{"formula": "clean (110) surface of GaAs", "case": "C atom (bonded to O, and to Ga of the surface) of intact adsorbed CO, θ = 0.74 nm⁻²", "xc": "r2SCAN+rVV10", "internuclear distance of the carbon-oxygen bond [Å]": 1.13, "r(C_ads–Ga_surf) [Å]": 2.17, "height above the topmost non-hydrogen atom of the adsorbate-free surface [Å]": 1.3}